Simulation summary

Compound & Theory & Distance to the nearest Au atom (at the easiest hop's saddle) [Å] & Height above the clean surface's outermost atom (at the easiest hop's saddle) [Å] & Bader charge (at the easiest hop's saddle) [e] & Magnitude of its Hirshfeld spin moment (at the easiest hop's saddle) [μB] \\
\hline
one Ru adatom on strained Au(111) (ε$_{xx}$ = ε$_{yy}$ = +1.5%) & r2SCAN+rVV10 & 2.56 & 1.77 & 0.45 & 2.81 \\